First-principles data

| crystal | system | method | remark | result |
|---|---|---|---|---|
| pristine Si–Co–Si trilayer-terminated CoSi2(111) | reaction Ru(tmm)(CO)3 → Ru(tmm)(CO)2* + CO* (with further changes of bonds; Ru(tmm)(CO)3 = tricarbonyl(trimethylenemethane)ruthenium), 1.10 nm² surface unit cell, gas-phase pressure of 10 Pa | transition-state theory on optB88-vdW//r²SCAN+rVV10 | r2SCAN+rVV10 missed its lab check on sticking probabilities; a higher saddle may lie on the way; a lower path may exist; a lower, reacted state exists; includes a rearrangement of the surface; other bonds change too; the adsorbed molecule has a nearly broken bond; the product can fall back, so it assumes a further step that takes 1 s | common logarithm of the net per-site reaction rate in s⁻¹ at 150 °C, competition from other reactions ignored 0.8; common logarithm of the net per-site reaction rate in s⁻¹ at 250 °C, competition from other reactions ignored 0.7; common logarithm of the net per-site reaction rate in s⁻¹ at 350 °C, competition from other reactions ignored 0.7; common logarithm of the net per-site reaction rate in s⁻¹ at 450 °C, competition from other reactions ignored 0.3 |
| non-crystalline RuO2 skin on Ru(0001) carrying 3.8 OH groups per nm² (native oxide of ruthenium, modelled) | reaction Ru(chd)(CO)3 → Ru(chd)(CO)2* + CO (Ru(chd)(CO)3 = tricarbonyl(1,3-cyclohexadiene)ruthenium), surface cell area 1.57 nm² | rev-vdW-DF2//r²SCAN+rVV10 | not checked against measurements; its electronic state is in doubt; one patch of a glass that a learned potential made | reaction energy including product desorption, relative to the separated reactants, with the surface annealed -0.05 eV |
| amorphous Al2O3 with 7.2×10¹⁴ OH/cm² | reaction C5H7O2* + H2O → Hacac + OH* at a full inhibitor layer of acetylacetone (enol) (bound by Hacac + OH* → C5H7O2* + H2O; 3.6 per nm²), surface cell area 1.11 nm² | rev-vdW-DF2//r²SCAN+rVV10 | r2SCAN+rVV10 missed its lab check on layers' densities and losses; one patch of a glass that a learned potential made; the gaseous product is hardly bound there; the slab has a lower form | final-state energy with products adsorbed, relative to reactants at infinite separation 0.42 eV |
| amorphous SiO2 with 4.1 OH per nm² | reaction O-H* + SiH2I2 → O-SiHI2* + H2 at a full inhibitor layer of (dimethylamino)trimethylsilane (bound by SiMe3(NMe2) + H* → SiC3H9* + C2H7N; 2.8 per nm²), 1.45 nm² cell | ωB97M-V//r²SCAN+rVV10 | not checked against measurements; one patch of a glass that a learned potential made; the slab has a lower form | transition-state energy referenced to the reactants at infinite separation 1.78 eV; activation energy from the adsorbed state 2.29 eV; shift of the transition-state energy by the inhibitor, inhibited less uninhibited surface, each at its best site 0.95 eV; final-state energy with products adsorbed, relative to reactants at infinite separation -0.65 eV; net reaction energy with reactants and products at infinite separation -0.65 eV |
| amorphous HfO2 with 6.7 OH/nm² after Ru(chd)(CO)3 → Ru(chd)(CO)2* + CO | H2 adsorbed, surface cell area 1.19 nm² | r²SCAN+rVV10 | one patch of a glass that a learned potential made | Δμ per cell on adsorption (positive for positive end outward) -0.02 e Å; ZPVE contribution to the adsorption energy 0.06 eV; ΔS_ads^harm at 250 °C, 1 bar -78 J/(mol K) |
| Ru(0001) (clean surface) | reaction [CH3O3S]* + HfCl4 → Cl* + [CH3O3S]HfCl3* at a full inhibitor layer of methanesulfonic acid (bound by MeSO3H → CH3SO3* + ½ H2; 5.7 per nm²), 1.57 nm² surface unit cell, gas-phase pressure of 10 Pa | transition-state theory on optB88-vdW//r²SCAN+rVV10 | not checked against measurements; from a constrained structure, not a true saddle; the top may be a constrained point on the way into the layer; with estimated vibrations | log10 of the forward rate per site in s⁻¹ at 250 °C, ignoring the reverse reaction -1.5 |
| bare W(110) | reaction Si2Cl6 → Si2Cl5* + Cl* at a full inhibitor layer of butanethiol (bound by BuSH → C4H9S* + ½ H2; 6.1 per nm²), less one molecule per cell,, 1.48 nm² cell | optB88-vdW//r²SCAN+rVV10 | not checked against measurements; from a constrained structure, not a true saddle; the inhibitors move aside, over an unknown barrier; the reference layer relaxed to a lower form | transition-state energy referenced to the reactants at infinite separation 1.70 eV; activation energy from the adsorbed state 2.45 eV; shift of the transition-state energy by the inhibitor, inhibited less uninhibited surface, each at its best site 2.21 eV |
| amorphous MoO3 with 4.1 OH per nm² (a model of molybdenum's native oxide) | tricarbonyl(trimethylenemethane)ruthenium adsorbed on a full inhibitor layer of ethanol (bound by EtOH + OH* → C2H5O* + H2O; 3.4 per nm²), less one molecule per cell,, 1.46 nm² cell | transition-state theory on rev-vdW-DF2//r²SCAN+rVV10 | not checked against measurements; one patch of a glass that a learned potential made; with estimated vibrations | log10 of the molecular desorption rate constant in s⁻¹ at 150 °C 12.2 |